Computed values

amorphous HfO₂ on an amorphous In₂O₃ substrate, model's only In atom bonded to seven O in the amorphous In2O3 in a stack by PBEsol on HSE06 geometries (remark: atoms' shifts narrowly missed their lab check; one small model of the interface) → initial-state XPS shift of the In 3d line relative to its mean position within the amorphous In₂O₃ -0.03 eV
amorphous HfO₂ on an amorphous In₃GaZn₂O₈ substrate, model's only In atom bonded to four O in the amorphous In3GaZn2O8 in a stack by PBEsol on HSE06 geometries (remark: atoms' shifts narrowly missed their lab check; one small model of the interface) → initial-state XPS shift of the In 3d line relative to its mean position within the amorphous In₃GaZn₂O₈ -0.09 eV
Al₂O₃ on the In-terminated (001) face of InAs, model's only In atom bonded to two As, two O and one H in the InAs in a stack by PBEsol on HSE06 geometries (remark: atoms' shifts narrowly missed their lab check; one small model of the interface) → initial-state In 3d binding-energy shift (relative to the mean line inside the InAs) -0.55 eV